Simulation summary

According to PET-MAD-S 1.6 (machine-learned potential), Ga2At3 (#141) (+0.75% biaxial strain in the (110) plane) has an energy relative to the unstrained cell of 0.315 meV/atom and a mean in-plane stress, positive in tension of 0.182 GPa.